tetragonal Al3 Ru2 in I4/mmm, +1.5% [100] uniaxial strain, lateral dimensions fixed
functional: HSE06
calculated Eg: 0.00 eV

orthorhombic ordered Mg0.25Cd0.25Zn0.25Hg0.25Te in Pmm2, -2% strain applied along the [010] axis
functional: PBEsol
hole effective mass (harmonic mean over directions): 0.170 mₑ
E_strained − E_unstrained: 1.883 meV atom⁻¹
σ_uniaxial (tensile > 0): -0.904 GPa